First-principles data

DFT (LDA) predicts that La3GeSeS in C2 (remark: doubtful: it includes the strain energy of another functional's geometry) has an energy of mixing from La3GeSe2 and La3GeS2 in the Immm structure of 4.541 meV/atom.